Computed values

w-BN (P63mc) was studied in DFT-PBE, where its harmonic average of the effective mass of holes over crystal directions equals 0.695 m₀.
Within DFT-PBEsol, ordered Sc$_{0.5}$Ga$_{0.5}$N (P3m1, #156) is found to have a polycrystalline shear modulus in the Voigt-Reuss-Hill approximation of 57.91 GPa, a VRH-averaged elastic modulus E of 154.7 GPa, a single-crystal elastic constant C11 of 257.6 GPa, a single-crystal elastic constant C12 of 119.3 GPa and a single-crystal elastic constant C13 of 118.8 GPa.
ordered Mg$_{0.5}$Hg$_{0.5}$S (P-4m2, #115) (under biaxial strain of +1% in the (001) plane) was studied in DFT-PBE, where its harmonic average of the effective mass of holes over crystal directions equals 0.358 m₀, its strain energy equals 0.694 meV/atom and its mean in-plane normal stress in the tension-positive convention equals 0.465 GPa.
Within PBE+D4, cubic diamond (carbon) (+1.6% uniaxial strain parallel to [001]) is found to have an average electron effective mass of 0.40 m₀. In the lab, unstrained C (diamond, Fd-3m) shows an electron mass of 0.386 m_e (single crystal, conductivity, time-resolved cyclotron resonance).
NaCl-type magnesium selenide was studied in DFT-PBE, where its computed energy band gap equals 1.82 eV. As measured, MgSe (zincblende, F-43m) has a band gap of 4.0 eV.
Ga$_3$P$_2$As (I-4m2, #119) was studied in PET-MAD-S 1.6 (machine-learned potential), where its lattice thermal conductivity at 300 K, averaged over x, y and z equals 37.22 W/mK, its in-plane (⊥ c) lattice thermal conductivity at 300 K equals 41.13 W/mK and its lattice thermal conductivity (κ$_{xx}$ + κ$_{yy}$ + κ$_{zz}$)/3 at 300 K with one isotope per element equals 38.37 W/mK.
Within HSE06@PBE, hexagonal lanthanum oxide (-1% uniaxial strain parallel to [11-20]) is found to have a computed minimum direct band gap of 5.830 eV. As measured, La2O3 (C-form, Ia-3) has an optical gap of 5.6 eV (film, onset of strong absorption, UV absorption edge).
Within GW (G0W0@PBEsol), rock-salt NaF (Fm-3m) (at 1.5 GPa) is found to have a computed minimum direct band gap of 10.83 eV. Measurements on NaF (rock-salt, Fm-3m) at ambient pressure find a band gap of 12.0 eV (approximate).